{"compound": "Al₅Co₄Ta", "space_group": "P4/mmm, no. 123", "system": "(1 0 1) slab, 11.1 Å thick layer", "method": "r2SCAN", "vacuum work function [eV]": 4.00}
{"compound": "SnBa₄P", "space_group": "P4/mmm, no. 123", "system": "(1 0 1) slab, 18.2 Å thick layer", "method": "r²SCAN+SOC", "vacuum work function [eV]": 1.69}
{"compound": "NiLaSb", "space_group": "P6₃/mmc, no. 194", "system": "(11-20) slab, 10.9 Å thick layer", "method": "PBEsol", "vacuum work function [eV]": 3.70}
{"compound": "Ni₃Ge₂", "space_group": "R-3m, no. 166", "system": "(0001) slab, 18.3 Å thick layer", "method": "PBEsol", "vacuum work function [eV]": 4.78}